| formula | case | theory | remark | result |
|---|---|---|---|---|
| tetragonal (P42/nmc) Hf0.5Zr0.5O2 with Sn on 12.5% of the cation sites | stress-free, one quasi-random Hf14Zr14Sn4O64 cell | r2SCAN+rVV10 | - | volume per cation site 33.71 Å³ |
| wurtzite AlN | (0001) film at -3% biaxial strain, uniform polarization reversal through the layered hexagonal structure | r2SCAN+rVV10 | - | volume per cation site (at the transition state) 17.94 Å³; c/a ratio (at the transition state) 1.518; computed band gap (at the transition state) 4.49 eV |
| layered hexagonal (held flat) Ga0.75Sc0.25N with Lu on 12.5% of the cation sites | stress-free, one quasi-random Ga30Sc12Lu6N48 cell | r2SCAN+rVV10 | - | volume per cation site 24.19 Å³; c/a ratio 1.319 |
| polar orthorhombic (Pca21) Hf0.5Zr0.5O2 with Ca on 3.12% of the cation sites and compensating vacancies on 1.56% of the O sites | (111) film at -2% biaxial strain, one quasi-random Zr16Hf15CaO63 cell, uniform polarization reversal through the tetragonal structure | r2SCAN+rVV10 | the tetragonal structure is distorted | volume per cation site (at the transition state) 33.29 Å³; computed band gap (at the transition state) 4.26 eV |
| wurtzite GaN with Mg on 25% of the cation sites and Ta on 12.5% of the cation sites | stress-free, one quasi-random Ga30Mg12Ta6N48 cell, lowest unconstrained path found for polarization reversal in 48 formula units | r2SCAN+rVV10 | - | volume per cation site (at the transition state) 24.48 Å³; c/a ratio (at the transition state) 1.615; computed band gap (at the transition state) 2.03 eV |
| HfO<sub>2</sub>:Gd (Pca2₁, 6.25% cation-site substitution, 1.56% of O sites vacant for charge balance) | (111) film, in-plane biaxial strain +1%, a single quasi-random Hf<sub>30</sub>Gd<sub>2</sub>O<sub>63</sub> configuration | r2SCAN+rVV10 | - | volume per cation site 33.95 Å³; mean polar displacement of the anions from their fluorite sites 0.265 Å; mean in-plane stress (positive if tensile) 3.7 GPa |
| layered hexagonal AlN doped with 33.3 cat% In, held flat | ε<sub>xx</sub> = ε<sub>yy</sub> = -3% referred to the wurtzite phase's (0001) plane, one SQS realization, Al<sub>32</sub>In<sub>16</sub>N<sub>48</sub> | r2SCAN+rVV10 | - | volume per cation site 24.65 Å³; c/a ratio 1.831; mean in-plane stress (positive if tensile) -19.0 GPa |
| rs-AlN with 33.3 cation% Zn and 16.7 cation% V | zero pressure, one Al<sub>24</sub>Zn<sub>16</sub>V<sub>8</sub>N<sub>48</sub> SQS | r2SCAN+rVV10 | - | volume per cation site 17.98 Å³ |
| (Gd,Ta)-codoped HfO<sub>2</sub> in the non-polar Pbcn phase, with Gd on 6.25% and Ta on 6.25% of cation sites | zero pressure, one Hf<sub>28</sub>Gd<sub>2</sub>Ta<sub>2</sub>O<sub>64</sub> SQS | r2SCAN+rVV10 | - | volume per cation site 36.65 Å³ |
| polar orthorhombic (Pca21) HfO2 with Nd on 6.25% of the cation sites and compensating vacancies on 1.56% of the O sites | (111) film at 0% biaxial strain, one quasi-random Hf30Nd2O63 cell | r2SCAN+rVV10 | - | volume per cation site 33.70 Å³; mean polar displacement of the anions from their fluorite sites 0.275 Å; mean in-plane stress (positive if tensile) 0.2 GPa |
| tetragonal polymorph of ZrO<sub>2</sub> (P42/nmc) with 6.25% of its cation sites taken by In and 6.25% by Nb | zero pressure, one Zr<sub>28</sub>In<sub>2</sub>Nb<sub>2</sub>O<sub>64</sub> SQS | r2SCAN+rVV10 | - | volume per cation site 33.71 Å³ |
| wz-GaN:Be,Sn with 12.5% Be and 12.5% Sn as percentages of all cation sites | zero pressure, one Ga<sub>36</sub>Be<sub>6</sub>Sn<sub>6</sub>N<sub>48</sub> SQS | r2SCAN+rVV10 | - | volume per cation site 22.56 Å³; c/a ratio 1.624; mean internal parameter u 0.3776 |
| tetragonal polymorph of ZrO<sub>2</sub> (P42/nmc) with 6.25% of its cation sites taken by Gd and 6.25% by Ta | zero pressure, one Zr<sub>28</sub>Gd<sub>2</sub>Ta<sub>2</sub>O<sub>64</sub> SQS | r2SCAN+rVV10 | - | volume per cation site 33.90 Å³ |
| w-AlN:Cr with Cr at 50% of cation sites | zero pressure, one Al<sub>24</sub>Cr<sub>24</sub>N<sub>48</sub> SQS | r2SCAN+rVV10 | an electronic state is unsure | volume per cation site 21.22 Å³; c/a ratio 1.411; mean internal parameter u 0.4209; net spin moment of the cell (from a start with parallel spins) 72 μB |
| monoclinic (P21/c) ZrO2 | clamped to the polar phase's (111) plane at -3% biaxial strain, in its own lowest orientation | r2SCAN+rVV10 | - | volume per cation site 34.14 Å³; mean in-plane stress (positive if tensile) -7.6 GPa |
| nonpolar orthorhombic Pbcn HfO<sub>2</sub> co-doped with 12.5% Y on the cation sublattice and 6.25% F on the anion sublattice | zero pressure, one Hf<sub>28</sub>Y<sub>4</sub>O<sub>60</sub>F<sub>4</sub> SQS | r2SCAN+rVV10 | - | volume per cation site 36.59 Å³ |
| wurtzite AlN with B on 4.17% of the cation sites | (0001) film at -3% biaxial strain, one quasi-random Al46B2N48 cell | r2SCAN+rVV10 | - | volume per cation site 19.42 Å³; c/a ratio 1.678; mean internal parameter u 0.3736; mean in-plane stress (positive if tensile) -16.9 GPa |
| w-Al<sub>0.83</sub>Sc<sub>0.17</sub>N:Ga with Ga at 33.3% of cation sites | cell relaxed to zero stress, single Al<sub>24</sub>Ga<sub>16</sub>Sc<sub>8</sub>N<sub>48</sub> SQS, all units switched together via the layered hexagonal phase | r2SCAN+rVV10 | - | volume per cation site (at the transition state) 21.43 Å³; c/a ratio (at the transition state) 1.295; computed band gap (at the transition state) 2.71 eV |
| polar orthorhombic (Pca21) Hf0.5Zr0.5O2 with Mg on 3.12% of the cation sites and compensating vacancies on 1.56% of the O sites | clamped to the polar phase's (001) plane at 0% biaxial strain, in its own lowest orientation, one quasi-random Zr16Hf15MgO63 cell | r2SCAN+rVV10 | - | volume per cation site 33.50 Å³; mean in-plane stress (positive if tensile) 0.0 GPa |
| wz-AlN:Mg,Zr with 8.33% Mg and 8.33% Zr as percentages of all cation sites | (0001) film, in-plane biaxial strain +3%, a single quasi-random Al<sub>40</sub>Mg<sub>4</sub>Zr<sub>4</sub>N<sub>48</sub> configuration | r2SCAN+rVV10 | - | volume per cation site 22.56 Å³; c/a ratio 1.491; mean internal parameter u 0.3983; mean in-plane stress (positive if tensile) 10.6 GPa |
| La,Ta-codoped polar orthorhombic Hf<sub>0.5</sub>Zr<sub>0.5</sub>O<sub>2</sub> (Pca2₁) with 12.5% La and 12.5% Ta on the cation sites | zero pressure, one Hf<sub>12</sub>Zr<sub>12</sub>La<sub>4</sub>Ta<sub>4</sub>O<sub>64</sub> SQS | r2SCAN+rVV10 | the polar phase is strongly distorted | volume per cation site 35.33 Å³; mean polar displacement of the anions from their fluorite sites 0.171 Å |
| Ga-doped m-ZrO<sub>2</sub> (P21/c), 6.25 cat% Ga, with 1.56% compensating O vacancies | epitaxially strained to the (001) plane of the polar phase at -2% biaxial strain, in its own lowest-energy orientation, single Zr<sub>30</sub>Ga<sub>2</sub>O<sub>63</sub> SQS | r2SCAN+rVV10 | - | volume per cation site 33.93 Å³; mean in-plane stress (positive if tensile) -8.2 GPa |
| tetragonal (P42/nmc) phase of Hf<sub>0.5</sub>Zr<sub>0.5</sub>O<sub>2</sub> doped with Er on 6.25% of cation sites, with 1.56% of the O sites vacant for charge compensation | epitaxially strained to the (111) plane of the polar phase at +2% biaxial strain, in its own lowest-energy orientation, single Hf<sub>15</sub>Zr<sub>15</sub>Er<sub>2</sub>O<sub>63</sub> SQS | r2SCAN+rVV10 | the tetragonal cell is distorted, and is tetragonal only on average | volume per cation site 34.09 Å³; mean in-plane stress (positive if tensile) 3.3 GPa |
| w-ZnO:Mg with Mg at 25% of cation sites | cell relaxed to zero stress, single Zn<sub>36</sub>Mg<sub>12</sub>O<sub>48</sub> SQS, all units switched together via the layered hexagonal phase | r2SCAN+rVV10 | - | volume per cation site (at the transition state) 22.48 Å³; c/a ratio (at the transition state) 1.321; computed band gap (at the transition state) 1.93 eV |
| polar orthorhombic (Pca21) HfO2 with Si on 6.25% of the cation sites, with the dopants filling adjacent cation planes in turn, normal to the polar phase's c axis | stress-free, Hf30Si2O64 cell, uniform polarization reversal through the tetragonal structure | r2SCAN+rVV10 | the tetragonal structure is distorted | volume per cation site (at the transition state) 33.11 Å³; computed band gap (at the transition state) 4.98 eV |
| ZrO<sub>2</sub>:Sc (Pca2₁, 6.25% cation-site substitution, 1.56% of O sites vacant for charge balance) | (001) film, in-plane biaxial strain +1%, a single quasi-random Zr<sub>30</sub>Sc<sub>2</sub>O<sub>63</sub> configuration | r2SCAN+rVV10 | - | volume per cation site 34.37 Å³; mean polar displacement of the anions from their fluorite sites 0.262 Å; mean in-plane stress (positive if tensile) 4.2 GPa |
| Lu-substituted AlN in the zinc blende structure, with a Lu cation site fraction of 50% | zero pressure, one Al<sub>24</sub>Lu<sub>24</sub>N<sub>48</sub> SQS | r2SCAN+rVV10 | - | volume per cation site 26.37 Å³ |
| polar orthorhombic (Pca21) Hf0.5Zr0.5O2 with Ge on 6.25% of the cation sites | clamped to the polar phase's (001) plane at -2% biaxial strain, in its own lowest orientation, one quasi-random Hf15Zr15Ge2O64 cell | r2SCAN+rVV10 | - | volume per cation site 33.62 Å³; mean in-plane stress (positive if tensile) 1.3 GPa |
| wurtzite AlN with Mg on 8.33% of the cation sites and Ti on 8.33% of the cation sites | stress-free, one quasi-random Al40Mg4Ti4N48 cell, lowest unconstrained path found for polarization reversal in 48 formula units | r2SCAN+rVV10 | - | volume per cation site (at the transition state) 21.74 Å³; c/a ratio (at the transition state) 1.595; computed band gap (at the transition state) 2.25 eV |
| wz-Al<sub>0.67</sub>Sc<sub>0.33</sub>N:Zn,Si with 2.08% Zn and 2.08% Si as percentages of all cation sites | zero pressure, one Al<sub>30</sub>Sc<sub>16</sub>SiZnN<sub>48</sub> SQS | r2SCAN+rVV10 | - | volume per cation site 23.01 Å³; c/a ratio 1.535; mean internal parameter u 0.3943 |
| monoclinic (P21/c) Hf0.5Zr0.5O2 with Y on 12.5% of the cation sites and compensating vacancies on 3.12% of the O sites | clamped to the polar phase's (001) plane at 0% biaxial strain, in its own lowest orientation, one quasi-random Hf14Zr14Y4O62 cell | r2SCAN+rVV10 | - | volume per cation site 35.06 Å³; mean in-plane stress (positive if tensile) -1.3 GPa |
| layered hexagonal Al<sub>0.75</sub>Sc<sub>0.25</sub>N with Zr donors on 18.8% of the cation sublattice and compensating metal-site vacancies on 6.25% of it, flat layers imposed | zero pressure, one Al<sub>24</sub>Sc<sub>12</sub>Zr<sub>9</sub>N<sub>48</sub> SQS | r2SCAN+rVV10 | - | volume per cation site 23.34 Å³; c/a ratio 1.263 |